Calculated properties

PrSc₃B₄O₁₂ (space group R32, No. 155) by HSE06 => largest spin moment on one atom 1.898 μB
FeTi₂As₂O₁₀ (space group P2₁/c, No. 14) by r2SCAN => largest spin moment on one atom 3.680 μB
CeVO4 (space group I41/amd), +1.6% biaxial strain in the (100) plane by r2SCAN => largest spin moment on one atom 0.841 μB, energy relative to the unstrained cell 4.848 meV/atom, mean in-plane stress, positive in tension 3.697 GPa
magnesium cobalt fluoride MgCoF₅ (space group C2/c, No. 15) by r2SCAN => largest spin moment on one atom 3.240 μB
sodium iron oxide NaFeO₂ (space group R-3m, No. 166), ferromagnetic configuration by HSE06 => largest spin moment on one atom 0.910 μB; vs experiment: NaFeO2 (β, Pna21): ordered moment 4.2 μB (for Fe, 290 K)
Cs₂Co₂P₂O₇ (space group Imm2, No. 44) by PBE+U => largest spin moment on one atom 2.640 μB
CrMnP2O8 (space group P21/m) by r2SCAN => largest spin moment on one atom 3.790 μB
Lu-V-In compound Lu₁₂V₃In₂ (space group I4/mmm, No. 139) by PBE => largest spin moment on one atom 2.310 μB
cadmium manganese selenide CdMnSe₂ (space group C2/m, No. 12), (010) biaxial strain, ε = +1% by PW91 => largest spin moment on one atom 4.200 μB
yttrium iron oxide YFeO₃ (space group R3c, No. 161) by SCAN => largest spin moment on one atom 3.962 μB
magnesium cobalt oxide MgCo₂O₃ (space group P3m1, No. 156) by PBEsol => largest spin moment on one atom 2.402 μB
CuCrOS (space group Pm, No. 6), sheared by +1.2% between the [010] and [100] axes by PBE => largest spin moment on one atom 3.000 μB